Computed values

According to r2SCAN meta-GGA, PdMgEr(11-20) in #189 (outermost layer a half-occupied layer of Mg, subsurface 2 Er and, on the other side, outermost layer a half-occupied layer of Mg, subsurface 2 Mg) has a mean surface energy of 1.15 J/m² and a mean tensile surface stress averaged over directions of 1.4 N/m.

At the r2SCAN meta-GGA level, NbSnS2(10-11) in #194 (outermost layer Sn, subsurface S and, on the other side, outermost layer S, subsurface S and Nb) shows a mean surface energy of 1.05 J/m² and a mean tensile surface stress averaged over directions of 0.0 N/m.

According to r2SCAN meta-GGA, Ru6ZrP4(10-10) in #187 (outermost layer a half-occupied layer of Ru, subsurface 2 P and, on the other side, outermost layer a half-occupied layer of Ru, subsurface 2 Ru) has a mean surface energy of 2.33 J/m² and a mean tensile surface stress averaged over directions of 1.7 N/m.

At the r2SCAN meta-GGA level, Mo2TaB2(1 1 0) in #127 (outermost layer Mo, subsurface 2 Ta and, on the other side, outermost layer B, subsurface Mo2B2) shows a mean surface energy of 3.09 J/m² and a mean tensile surface stress averaged over directions of 4.5 N/m.

According to r2SCAN meta-GGA, the (01-1) surface of BiFeOTe2 in P1 (ending in Te over Fe and, on the other side, ending in Te over Bi) has a mean surface energy of 0.29 J/m² and a mean tensile surface stress averaged over directions of 1.0 N/m.

According to r2SCAN+rVV10, the (100) surface of Sr4As2Te in Fd-3m (ending in half a plane of Te over 2 Sr) has a mean surface energy of 0.51 J/m², a filled surface states above valence top of 0.33 eV, an empty surface states below conduction bottom of 0.15 eV and a mean tensile surface stress averaged over directions of 0.3 N/m.

According to r2SCAN meta-GGA, Ga6RhCoBa2(01-12) in #166 (outermost layer Ba, subsurface 2 Ga and, on the other side, outermost layer 2 Ga, subsurface CoRh) has a mean surface energy of 0.84 J/m² and a mean tensile surface stress averaged over directions of 1.6 N/m.

According to r2SCAN meta-GGA, Be3ZnTe4(1 1 0) in #215 (outermost layer Be2Te2, subsurface ZnBeTe2 and, on the other side, outermost layer ZnBeTe2, subsurface Be2Te2) has a mean surface energy of 0.39 J/m², an empty surface states below conduction bottom of 0.21 eV and a mean tensile surface stress averaged over directions of 0.3 N/m.

At the r2SCAN meta-GGA level, the (10-11) surface of ZnMoN2 in P63mc (ending in Mo over N and, on the other side, ending in Mo over Zn) shows a mean surface energy of 2.42 J/m² and a mean tensile surface stress averaged over directions of 2.6 N/m.

According to r2SCAN meta-GGA, Ti4InN3(10-11) in #194 (outermost layer In, subsurface Ti, Ti, N, TiN, In, N, Ti, Ti, Ti (out of TiN), Ti, N, N, N and TiN and, on the other side, outermost layer Ti, subsurface N (out of TiN), In, Ti, Ti, Ti, N, N, TiN, Ti, In, N and Ti) has a mean surface energy of 1.88 J/m² and a mean tensile surface stress averaged over directions of 3.4 N/m.

According to r2SCAN meta-GGA, TiSrO3(1 0 0) in #99 (outermost layer SrO, subsurface TiO2 and, on the other side, outermost layer TiO2, subsurface SrO) has a mean surface energy of 1.24 J/m², a filled surface states above valence top of 0.87 eV, an empty surface states below conduction bottom of 0.27 eV and a mean tensile surface stress averaged over directions of 1.9 N/m.

At the r2SCAN meta-GGA level, Ag5PtLa6(0 0 1) in #65 (outermost layer 3 Ag, subsurface 3 La and, on the other side, outermost layer 3 La, subsurface PtAg2) shows a mean surface energy of 0.96 J/m² and a mean tensile surface stress averaged over directions of 0.5 N/m.

At the r2SCAN meta-GGA level, the (001) surface of SrPdSi3 in I4mm (ending in Sr over Si and, on the other side, ending in Pd over 2 Si) shows a mean surface energy of 1.15 J/m² and a mean tensile surface stress averaged over directions of 0.5 N/m.

At the r2SCAN meta-GGA level, the (001) surface of Ti3GeN in Cmcm (ending in TiGe over Ti and, on the other side, ending in Ti over N) shows a mean surface energy of 2.32 J/m² and a mean tensile surface stress averaged over directions of 3.4 N/m.

At the r2SCAN meta-GGA level, full-Heusler TiCo2Si(1 0 0) (outermost layer 2 Co, subsurface TiSi and, on the other side, outermost layer TiSi, subsurface 2 Co) shows a mean surface energy of 2.84 J/m² and a mean tensile surface stress averaged over directions of 4.3 N/m.

According to r2SCAN meta-GGA, the (010) surface of Pd3Bi in Pmma (ending in PdBi over 2 Pd and, on the other side, ending in 2 Pd over PdBi, pattern: 1 of 2 that end so) has a mean surface energy of 1.14 J/m² and a mean tensile surface stress averaged over directions of 1.5 N/m.

According to r2SCAN meta-GGA, Al9Mn2(0 0 1) in #14 (outermost layer Al, subsurface 3 Al and, on the other side, outermost layer Mn, subsurface Al) has a mean surface energy of 1.21 J/m² and a mean tensile surface stress averaged over directions of 1.7 N/m.

According to r2SCAN meta-GGA, Ti2Bi2Sr2OF2(1 0 1) in #139 (outermost layer Sr, subsurface F, Bi, Ti, Bi, F, Sr and TiO and, on the other side, outermost layer TiO, subsurface Sr) has a mean surface energy of 0.83 J/m² and a mean tensile surface stress averaged over directions of 0.8 N/m.

According to r2SCAN meta-GGA, Cu3Y2Ca(1 0 0) in #123 (outermost layer CaY2, subsurface 3 Cu and, on the other side, outermost layer 3 Cu, subsurface CaY2) has a mean surface energy of 1.26 J/m² and a mean tensile surface stress averaged over directions of 0.5 N/m.

According to r2SCAN meta-GGA, a (1 1 0) slab of C12A7 electride (Al7Ca6O16) (outermost layer O, subsurface Ca2Al and, on the other side, outermost layer O, subsurface CaAlO) has a mean surface energy of 1.24 J/m² and a mean tensile surface stress averaged over directions of 0.6 N/m.

At the r2SCAN+rVV10 level, the (001) surface of C45H27EuO6 in P1 (ending in H (out of HC) over half a plane of H, C (out of HC), C, H and H and, on the other side, ending in H over H, H (out of HC), C, C, half a plane of H, C (out of HC) and C) shows a mean surface energy of 0.082 J/m² and a mean tensile surface stress averaged over directions of 0.0 N/m.

According to r2SCAN meta-GGA, the (110) surface of Sr2YTaO6 in I4/m (ending in O over YTaO2 and, on the other side, ending in O over 2 Sr) has a mean surface energy of 1.13 J/m², a filled surface states above valence top of 0.60 eV, an empty surface states below conduction bottom of 0.39 eV and a mean tensile surface stress averaged over directions of 1.0 N/m.

At the r2SCAN meta-GGA level, CuNdSi(10-10) in #194 (outermost layer CuSi, subsurface CuSi and, on the other side, outermost layer 2 Nd, subsurface CuSi) shows a mean surface energy of 1.78 J/m² and a mean tensile surface stress averaged over directions of 1.1 N/m.

At the r2SCAN meta-GGA level, Ga2BaH2(10-11) in #164 (outermost layer Ga, subsurface Ba and, on the other side, outermost layer H, subsurface H) shows a mean surface energy of 0.78 J/m² and a mean tensile surface stress averaged over directions of 0.8 N/m.

According to r2SCAN meta-GGA, AgYSi(10-10) in #189 (outermost layer AgYSi, subsurface Ag and, on the other side, outermost layer Ag, subsurface Si) has a mean surface energy of 1.50 J/m² and a mean tensile surface stress averaged over directions of 0.7 N/m.

At the r2SCAN meta-GGA level, ordered TiVGe0.5Si0.5(1 0 1) in #99 (outermost layer a half-occupied layer of Ti, subsurface V and, on the other side, outermost layer a half-occupied layer of Ti, subsurface Ti and V) shows a mean surface energy of 2.84 J/m² and a mean tensile surface stress averaged over directions of 1.0 N/m.

At the r2SCAN meta-GGA level, the (001) surface of Sr2Ir2GaGe in P4mm (ending in Sr over Ga and, on the other side, ending in Sr over Ge) shows a mean surface energy of 0.32 J/m² and a mean tensile surface stress averaged over directions of 0.7 N/m.

At the r2SCAN meta-GGA level, CrTiAs(0001) in #189 (outermost layer Cr3As2, subsurface Ti3As and, on the other side, outermost layer Ti3As, subsurface Cr3As2) shows a mean surface energy of 1.60 J/m² and a mean tensile surface stress averaged over directions of 0.6 N/m.

At the r2SCAN meta-GGA level, Al9Fe2Ba(10-10) in #191 (outermost layer BaAl, subsurface 2 Al and, on the other side, outermost layer 2 Al, subsurface Fe) shows a mean surface energy of 1.29 J/m² and a mean tensile surface stress averaged over directions of 0.6 N/m.

According to r2SCAN meta-GGA, TaHf3N(1 1 1) in #221 (outermost layer N, subsurface Hf3Ta and, on the other side, outermost layer Hf3Ta, subsurface N) has a mean surface energy of 2.52 J/m² and a mean tensile surface stress averaged over directions of 0.9 N/m.

According to r2SCAN meta-GGA, the (0001) surface of Sc2RuAl3 in P63/mmc (ending in Sc over Ru and, on the other side, ending in 3 Al over Sc) has a mean surface energy of 2.05 J/m² and a mean tensile surface stress averaged over directions of 2.1 N/m.

According to r2SCAN meta-GGA, ZnPt2Nb(1 0 1) in #123 (outermost layer Pt, subsurface Nb and, on the other side, outermost layer Zn, subsurface Pt) has a mean surface energy of 2.18 J/m² and a mean tensile surface stress averaged over directions of 2.7 N/m.